compound	symmetry	system	method	electron effective mass m* [m₀]
Ba2PbO2S2	P21/m	on the lattice of Ba2GeO2S2	r2SCAN meta-GGA	0.41